Computed values

We ran r²SCAN on CoRhGe2 (space group P21/m) (no spin) and found that its volume is 14 Å³ per atom.
We ran r2SCAN+rVV10 on TlPaS3 (space group Pm-3m) and found that its density is 6.22 g/cm³, its energy above competing phases is 25 meV/atom and its cohesive energy is 5.05 eV/atom.
We ran GGA-PBEsol on CsCdAs (space group P63/mmc) (compare: structure) and found that its volume in PBEsol is 34.02 Å³ per atom and its formation energy in PBEsol is -0.385 eV per atom.
When 2H-S₂Sn (space group #164) is calculated with r²SCAN, the energy given off on taking up O2 is 4.12 eV per molecule and the mass that the first step takes up as O2 is 17.5 %.
When ScZrPd₂ intermetallic (space group #225) is calculated with r²SCAN, the density is 7.93 g/cm³, the energy above competing phases is 56 meV/atom, the cohesive energy is 5.22 eV/atom and the states at Fermi level is 0.81 per eV per atom.
We ran r²SCAN on Gd4As3Te (space group Pm-3m) and found that its density is 7.66 g/cm³, its cohesive energy is 5.06 eV/atom and its states at Fermi level is 0.24 per eV per atom.
We ran r²SCAN on NbCuAl intermetallic (space group #38) and found that its energy of formation is -0.3 eV per atom.
When Rb2HfS3 (space group C2/m) is calculated with r²SCAN, the theoretical band gap is 2.8 eV.
When TiRuAs (space group Pnma) is calculated with r²SCAN, the energy of formation is -0.8 eV per atom.
We ran r2SCAN+rVV10 on cesium yttrium copper selenide (CsYCuSe₃) (space group #63) (remark: the magnetic order is undecided) and found that its net moment is 0.0 μB per atom.
When Na3Fe4O8 (space group P1) is calculated with r²SCAN, the energy of formation is -1.7 eV per atom.
We ran r²SCAN on HNiO₂ (space group #31) and found that its volume is 7 Å³ per atom.
We ran r²SCAN on MnNi3CuZn (space group C2) and found that its density is 8.62 g/cm³, its energy above competing phases is 102 meV/atom, its cohesive energy is 3.86 eV/atom and its states at Fermi level is 0.60 per eV per atom.
We ran GGA-PBE on Lu4Ta2O11 (space group C2) and found that its volume is 12 Å³ per atom.
When spinel CdSe₄Y₂ is calculated with r²SCAN, the volume is 29 Å³ per atom.
We ran GGA-PBE on potassium platinum telluride (KPtTe₂) (space group #12) and found that its volume is 32 Å³ per atom.
When CsHgI3 (space group Pnma) is calculated with r2SCAN+rVV10, the volume is 43 Å³ per atom.
When AgI (space group Fm-3m) is calculated with AFQMC on cohesion (with the RPA's size correction), the cohesive energy by AFQMC is 2.46 eV per atom and the share of the cohesive energy that comes from correlation is 51 %. When AgI (phase not stated) is measured, the cohesive energy is 2.3 eV per atom.
We ran GGA-PBE on K2NiAs2 (space group Immm) and found that its energy of formation is -0.4 eV per atom.
We ran r²SCAN on EuO₃Si (space group #221) and found that its bulk modulus is 207 GPa.
We ran r²SCAN on GdCo2NiB2 (space group Cmmm) and found that its largest atomic moment is 7.05 μB, its magnetisation is 1.26 T and its size of the spin polarisation at Fermi level is 19 %.
We ran r2SCAN+rVV10 on ordered Cs₀.₂Li₀.₈F (space group #141) and found that its energy of formation is -3.1 eV per atom.
When lanthanum cobalt iodide (La₂Co₃I) (space group #164) is calculated with r²SCAN, the energy of formation is -0.5 eV per atom.
When Lu₄NbTl₃ intermetallic (space group #140) is calculated with r²SCAN, the volume is 24 Å³ per atom.